ferroelectric lithium metatantalate by DFT (r2SCAN) -> compression modulus 134 GPa; vs expt.: bulk modulus 125.9 GPa (single crystal, 298 K, constant E, Reuss value from measured single-crystal elastic constants)
wulfenite (lead(II) molybdate) by DFT (r2SCAN) -> calculated smallest direct gap 3.13 eV
tin niobate [No. 147] by DFT (r2SCAN) -> formation energy per atom -2.5 eV/atom
Ge4Ir4Sb2S7 [No. 36] by DFT (PBEsol) -> net magnetization 0.0 μB per atom
Ta2AlC MAX phase by DFT (r2SCAN) -> crystal density 11.67 g/cm³, signed distance to the hull of all other phases (positive above) 5 meV/atom, crystal binding energy relative to isolated atoms 7.37 eV/atom, density of states at the Fermi energy 0.31 per eV per atom; vs expt.: density 11.82 g/cm³ (theoretical density from lattice parameters)
Ba4GeTe2 [I-42d], temperature: 300 by Boltzmann equation in PET-MAD, on a structure that the potential relaxed and DFT didn't -> ratio of coherences' conductivity κC to total lattice thermal conductivity at 300 K (Boltzmann equation, machine-learned force field) 19 %, 4ph share of the total scattering rate of heat-carrying phonons at 300 K (phonon BTE with an ML potential) 11 %, phonon mean free path at which the normalized cumulative κL reaches 0.5 (BTE with an MLFF, T = 300 K) 11.7 nm
SrNdBi6 [No. 225] by DFT (PBEsol) -> PBEsol (∂P/∂T)_V at 300 K 3.47 MPa/K, adiabatic temperature rise per unit pressure at 300 K (PBEsol) 13.7 K/GPa
CuC4N3 [No. 46] by DFT (r2SCAN) -> crystal density 2.24 g/cm³, signed distance to the hull of all other phases (positive above) 432 meV/atom, crystal binding energy relative to isolated atoms 5.66 eV/atom
KHCl2 [No. 140] by r²SCAN+rVV10 -> net magnetization 0.0 μB per atom
BaPb2F6 [Immm], start: r²SCAN by GW (G0W0@r²SCAN) -> calculated band gap 7.2 eV
NaTl(IO3)2 [No. 146] by r²SCANh -> calculated smallest direct gap 4.40 eV, crystal density 5.50 g/cm³
Ga2AsSeCl [No. 31] by rev-vdW-DF2 -> net magnetization 0.0 μB per atom
rhenium nitride tetrachloride [No. 79] by rev-vdW-DF2 -> net magnetization 0.0 μB per atom
thulium oxysulfide [No. 164] by DFT (r2SCAN) (remark: 4f moments left out) -> net magnetization 0.0 μB per atom
RbCuO2 [No. 63] by r²SCAN+rVV10 -> formation energy per atom -1.2 eV/atom
Cs2Cr2O7 [No. 12] by DFT (r2SCAN) -> crystal density 3.68 g/cm³, signed distance to the hull of all other phases (positive above) 32 meV/atom, crystal binding energy relative to isolated atoms 4.58 eV/atom